Computed values

DFT-r2SCAN gives Co_{Fe} in TiFeO4 (#119) (substituted fraction x = 1/5) a cell length a of 3.762 Å, a lattice parameter c of 9.210 Å, a mean dopant-site bond length (CN = 6) of 1.883 Å and a relative change in volume per atom of -1.276 %.
DFT-r2SCAN predicts that HfV2WO10 (#75) has a cell length a of 6.848 Å and a lattice parameter c of 4.012 Å.
DFT-r2SCAN predicts that Fe_{Ge} in Zr4Co7Ge6 (#229) (substituted fraction x = 1/12) has a cell length a of 7.873 Å, a mean dopant-site bond length (CN = 5) of 2.430 Å and a relative change in volume per atom of 1.813 %.
DFT-r2SCAN gives Zr5CdPb3 (#193) a cell length a of 8.879 Å and a lattice parameter c of 5.999 Å.
DFT-r2SCAN predicts that Mn_{In} in InS (#58) (substituted fraction x = 1/16) has a cell length a of 4.534 Å, a unit-cell parameter b of 10.76 Å, a lattice parameter c of 3.973 Å, a mean dopant-site bond length (CN = 4) of 2.507 Å and a relative change in volume per atom of -2.429 %.
DFT-PBEsol predicts that InGa4As2Sb3 (#8) has a cell length a of 7.360 Å, a unit-cell parameter b of 21.30 Å and a lattice parameter c of 4.249 Å.
DFT-r2SCAN gives vanadium substituting for titanium (site 1 of 2) in Ti3Pt3GeSi2 (#44) (substituted fraction x = 1/12) a cell length a of 4.169 Å, a unit-cell parameter b of 12.51 Å, a lattice parameter c of 5.875 Å, a mean dopant-site bond length (CN = 4) of 2.536 Å and a relative change in volume per atom of -0.222 %.
DFT-PBEsol predicts that TiCrAs (#189) has a cell length a of 6.555 Å, a lattice parameter c of 3.291 Å, a density ρ of 7.110 g/cc, an avg. NN distance r_NN of 2.459 Å and a shortest interatomic distance of 2.354 Å.
DFT-r2SCAN gives GaAl3N3P (Cm) a cell length a of 22.12 Å, a unit-cell parameter b of 3.308 Å and a lattice parameter c of 5.716 Å.
DFT-r2SCAN gives Au8AgIn2 (Immm) a cell length a of 4.030 Å, a unit-cell parameter b of 8.629 Å and a lattice parameter c of 12.00 Å.
DFT-r2SCAN predicts that Ca_{Sr} in LiSrBi (#62) (substituted fraction x = 1/8) has a cell length a of 8.145 Å, a unit-cell parameter b of 4.888 Å, a lattice parameter c of 8.644 Å, a mean dopant-site bond length (CN = 16) of 3.705 Å and a relative change in volume per atom of -1.233 %.
DFT-r2SCAN predicts that Sr2Cu4SnGe3 (#115) has a cell length a of 4.282 Å and a lattice parameter c of 10.50 Å.
DFT-r2SCAN predicts that Ca_{La} in m-LaNbO4 (substituted fraction x = 1/4) has a cell length a of 7.320 Å, a unit-cell parameter b of 11.43 Å, a lattice parameter c of 5.175 Å, a mean dopant-site bond length (CN = 8) of 2.483 Å and a relative change in volume per atom of -1.780 %.
DFT-r2SCAN predicts that Sc3Cu4Sn2 (#157) has a cell length a of 6.661 Å and a lattice parameter c of 4.169 Å.
DFT-r2SCAN predicts that Ag substituting for Nb in NbAu2 (P6/mmm) (1 in 9) has a cell length a of 4.671 Å, a lattice parameter c of 2.753 Å, a mean dopant-site bond length (CN = 14) of 3.010 Å and a relative change in volume per atom of 0.750 %.
DFT-r2SCAN predicts that Ge_{Si} (site 2 of 2) in Hf3Si3N8 (#5) (substituted fraction x = 1/6) has a cell length a of 9.352 Å, a unit-cell parameter b of 7.353 Å, a lattice parameter c of 6.602 Å, a mean dopant-site bond length (CN = 4) of 1.941 Å and a relative change in volume per atom of 1.266 %.
DFT-PBEsol gives Hf substituting for Rh in RhSn2 (I4/mcm) (1 in 8) a cell length a of 6.510 Å, a lattice parameter c of 5.645 Å, a mean dopant-site bond length (CN = 10) of 2.887 Å and a relative change in volume per atom of 2.953 %.
DFT-PBEsol predicts that Mn2CoZn (F-43m) (remark: doubtful) has a cell length a of 5.682 Å, a density ρ of 8.477 g/cc, an avg. NN distance r_NN of 2.461 Å and a shortest interatomic distance of 2.461 Å.
DFT-r2SCAN predicts that Ga_{Al} in YPd5Al2 (#69) (substituted fraction x = 1/8) (remark: doubtful: a label or description may not fit the structure that was computed) has a cell length a of 5.811 Å and a unit-cell parameter b of 5.814 Å.
DFT-r2SCAN predicts that Ga_{Si} in Ba2Pt5Si (#107) (substituted fraction x = 1/4) has a cell length a of 5.879 Å, a lattice parameter c of 10.64 Å, a mean dopant-site bond length (CN = 5) of 2.496 Å and a relative change in volume per atom of 0.972 %.
DFT-PBEsol predicts that an atomically thin sheet of AsSeCl has a cell length a of 3.690 Å and a geometric thickness (center to center of the outermost atoms) of 3.068 Å.
DFT-HSE06 gives Na substituting for K in KAcCl4 (P4/mmm) (12.5% Na) a cell length a of 4.990 Å, a lattice parameter c of 7.398 Å, a mean dopant-site bond length (CN = 8) of 3.123 Å and a relative change in volume per atom of -1.075 %.
DFT-r2SCAN gives Zn_{Al} in Pt2CuAl (#123) (substituted fraction x = 1/8) a cell length a of 3.967 Å, a lattice parameter c of 3.496 Å, a mean dopant-site bond length (CN = 12) of 2.709 Å and a relative change in volume per atom of 0.024 %.
DFT-r2SCAN gives TiNiC (P-62m) a cell length a of 5.637 Å and a lattice parameter c of 3.160 Å.